First-principles data

drift-diffusion with the PBEsol barrier (HSE06 oxide band edges) gives ZrN/2.3 nm HfO$_{2}$/0.7 nm SiO$_{2}$ (cap plane: 2 Al, O-plane vacancies: 3, contact-plane vacancies: 4, 2nd plane: 1 O) a gate-source threshold voltage of 0.570 V and a 2D carrier density in the channel of 1.62 10¹²/cm². Our DFT code (LDA) gives WC-gated stack of 2.8-nm-thick HfO$_{2}$ on 0.4-nm-thick SiO$_{2}$ whose oxygen layer contains 1 N and whose contact plane contains 2 Pd and 1 Pt a gate-source threshold voltage of 0.611 V, a log10 of the gate leakage current density of -8.71 A/cm², a 2D carrier density in the channel of 1.38 10¹²/cm², an effective work function of 4.81 eV and an interface separation work (W$_{sep}$) of 4.65 J/m^2. VASP (PBE) predicts that the TiN metal gate on 1.8 nm of HfO$_{2}$ over 0.7 nm of SiO$_{2}$ with 3 zirconium atom(s) in the capping plane and with 3 oxygen-plane and 4 contact-plane sites vacant has a gate-source threshold voltage of 0.259 V, a 2D carrier density in the channel of 6.70 10¹²/cm² and an effective work function of 4.46 eV. Our DFT code (LDA) predicts that the MoC gate on 1.8 nm of HfO$_{2}$ over 0.7 nm of interfacial SiO$_{2}$ (2 Al in the atomic plane of the cap) has a gate-source threshold voltage of -0.0232 V, a log10 of the gate leakage current density of -2.50 A/cm², a 2D carrier density in the channel of 11.5 10¹²/cm², an effective work function of 4.18 eV and an interface separation work (W$_{sep}$) of 6.12 J/m^2. Our DFT code (PBE) predicts that the TiC/HfO$_{2}$/SiO$_{2}$ structure (t_HfO$_{2}$ = 2.1 nm, t_SiO$_{2}$ = 0.5 nm) whose cap plane contains 1 Sc, oxygen plane 3 empty site(s), contact plane 4 empty site(s) and second plane 3 N plus 1 O has a gate-source threshold voltage of 0.337 V, a log10 of the gate leakage current density of -4.25 A/cm², a 2D carrier density in the channel of 6.16 10¹²/cm², an effective work function of 4.54 eV and an interface separation work (W$_{sep}$) of 8.89 J/m^2. Our DFT code (LDA) predicts that HfN/HfO$_{2}$ (2.1 nm)/SiO$_{2}$ (0.5 nm) gate stack with 3 vacancies in the oxygen plane and 4 in the contact plane has a gate-source threshold voltage of 0.169 V, a log10 of the gate leakage current density of -3.46 A/cm², a 2D carrier density in the channel of 9.35 10¹²/cm², an effective work function of 4.37 eV and an interface separation work (W$_{sep}$) of 8.14 J/m^2. Our DFT code (PBE) predicts that TaC on a 2.3 nm/0.5 nm HfO$_{2}$/SiO$_{2}$ gate dielectric (3 O-plane N, 3 contact-plane Ru) has a gate-source threshold voltage of 0.281 V, a log10 of the gate leakage current density of -4.90 A/cm², an effective work function of 4.48 eV and an interface separation work (W$_{sep}$) of 5.46 J/m^2.